Simulation summary

PET-OMat-S (machine-learned potential) predicts that an As-on-Se substitution (As_Se) in cubic KNaSe (F-43m, #216) (1 in 8) has an energy of substitution of 2.84 eV. PBEsol gives monoclinic MgZn3O4 (Cm, #8) a length of lattice vector a of 11.81 angstrom, a b-axis lattice constant of 3.255 angstrom, a lattice parameter c of 5.609 angstrom, a volumetric mass density of 4.980 g/cm3, an average nearest-neighbour interatomic distance of 1.969 angstrom and a β (conventional cell) of 118.4 degrees. PBEsol gives the (11-20) surface of LiAgF2 (P63/mmc) (4.4 Å film) a CBM depth below vacuum of 4.18 eV. r²SCAN+D3(BJ) gives a two-dimensional (2D) nanosheet of monoclinic SbGaSe2Te (C2/m, #12) (2 layers) (remark: doubtful: the cells may differ in a second way, such as a distortion that only some of them made, so their differences needn't come from the stated change) a cleavage energy Ecl of -0.29 J/m2. PBEsol predicts that orthorhombic InAlN2 (Pmn2_1, #31) has a length of lattice vector a of 3.296 angstrom, a b-axis lattice constant of 5.844 angstrom, a lattice parameter c of 5.289 angstrom, a volumetric mass density of 5.536 g/cm3, an average nearest-neighbour interatomic distance of 1.948 angstrom and a shortest interatomic contact of 1.870 angstrom. r²SCAN gives the (100) surface of BaCdPF (P4/nmm) (10.9 Å film) a CBM depth below vacuum of 2.50 eV. PBE+D3(BJ) predicts that a two-dimensional (2D) nanosheet of 2H-cadmium iodide (P-3m1, #164) (4 layers) has a CBM depth below vacuum of 3.91 eV. PBEsol predicts that a neutral O monovacancy (V_O) (site 2 of 3) in beta-magnesium pyrophosphate (33-atom cell) has an average outward breathing displacement of the defect's nearest neighbours of -0.429 angstrom and a largest displacement of a host atom of 0.430 angstrom. r²SCAN predicts that the (010) surface of BaSnS2 (P21/c) (18.1 Å film) has a CBM depth below vacuum of 1.84 eV. r²SCAN gives Pd substituting for Ni (next to 8 Al) in MnNi3Al2 (P4/mmm) (1 in 12) a DOS within ~0.4 eV of EF of 0.482 states/eV per atom, a near-EF spin polarization of -27.42 %, a net magnetic moment of the simulation cell (spin only) of 18.76 μ_B and a highest spin moment of any atom of 3.825 μ_B. PBEsol gives rhombohedral PbSiGe2 (R3m, #160) a cell volume per atom of 26.0 A^3/atom. PET-OMAD-S+D3(BJ) (machine-learned potential) predicts that a two-dimensional (2D) nanosheet of monoclinic MoSSe (Cm, #8) (2 layers) has a cleavage energy Ecl of 0.88 J/m2. PBEsol predicts that CdHgSSe (Pmm2) has a theoretical energy gap between occupied and unoccupied states of 0.000 eV. LDA predicts that a neutral C monovacancy (V_C) (next to 3 Hf and 3 Ta) in trigonal HfTaNbC3 (P3m1, #156) (24-atom cell) has a DOS within ~0.4 eV of EF of 0.316 states/eV per atom. r²SCAN+rVV10 gives a two-dimensional (2D) nanosheet of rhombohedral Hf2ZrS6 (R-3, #148) (2 layers) a VBM depth below vacuum of 6.67 eV. r²SCAN gives a P-on-C substitution (P_C) in tetragonal Si3C2Ge (I-4m2, #119) (1 in 10) a DOS within ~0.4 eV of EF of 0.177 states/eV per atom. PW91 gives monoclinic Cd3ZnSe2Te2(010) (Cm, #8) (4.4 Å film) a theoretical minimum direct band gap of 2.188 eV. r²SCAN gives a Sb-on-Sn substitution (Sb_Sn) in trigonal HfSnS4 (P3m1, #156) (25% Sb) (remark: doubtful) a net magnetic moment of the simulation cell (spin only) of 0.095 μ_B and a highest spin moment of any atom of 0.016 μ_B. r²SCAN predicts that AgTe2Se (I4/mmm) has a volumetric mass density of 7.088 g/cm3, an average nearest-neighbour interatomic distance of 2.905 angstrom, a length of lattice vector a of 5.809 angstrom, a lattice parameter c of 6.137 angstrom, an average distance from Te to its 6 nearest neighbors of 2.959 angstrom and an average distance from Se to its 6 nearest neighbors of 2.959 angstrom. PBE predicts that LaOH (P4/nmm) has a theoretical largest gap near EF of 2.425 eV and a theoretical energy gap between occupied and unoccupied states of 2.425 eV. PET-MAD-S 1.6 (machine-learned potential) predicts that monoclinic B3Al2As5(100) (C2, #5) (4.1 Å film) has a surface formation energy of 1.16 J/m2. PBEsol predicts that rhombohedral MgCdS2(11-20) (R3m, #160) (8.1 Å film) has a CBM depth below vacuum of 3.91 eV. PBE predicts that tetragonal FePt2Hg (P4/mmm, #123) has a net magnetization of 0.91 μ_B/atom. MACE-MPA-0 (machine-learned potential) predicts that a neutral S vacancy (next to 3 Ti) in TiMoS4 (P-6m2) (24-atom cell, from the pure elements) (remark: doubtful: it includes the strain energy of another functional's geometry) has a defect formation energy of 1.39 eV. PBE gives PtGa (P213) a length of lattice vector a of 4.972 angstrom, a volumetric mass density of 14.31 g/cm3, an average nearest-neighbour interatomic distance of 2.623 angstrom and a shortest interatomic contact of 2.623 angstrom. Experiment gives it a = 4.91 Å (FeSi type, X-ray diffraction). PBE predicts that SnGe2SeTe2 (P3m1) (remark: doubtful: it includes the strain energy of another functional's geometry) has a formation enthalpy of -0.17 eV per atom. PBE0@PBE gives a two-dimensional (2D) nanosheet of monoclinic Mo2SSe3 (C2/m, #12) (1 layer) a theoretical VBM–CBM gap of 2.82 eV. LDA gives a neutral Ga antisite on the Se site (Ga_Se) in a sheet of gallium selenide (GaSe) (36-atom cell) a theoretical largest gap near EF of 0.807 eV and a theoretical energy gap between occupied and unoccupied states of 0.000 eV. PET-OMAD-S (machine-learned potential) gives the (10-10) surface of wurtzite BP (P63mc) (8.3 Å film) a surface formation energy of 1.73 J/m2. PBE gives orthorhombic GeTiO4(100) (Cmmm, #65) (16.2 Å film) a surface formation energy of 0.51 J/m2. LDA predicts that a S-on-N substitution (S_N) (site 3 of 4) in alpha-silicon nitride (1 in 16) (remark: doubtful: it includes the strain energy of another functional's geometry) has an energy of substitution of 5.39 eV. PBE gives rhombohedral Pb3Cd2SeTe4(11-20) (R-3m, #166) (4.4 Å film) a VBM depth below vacuum of 4.82 eV.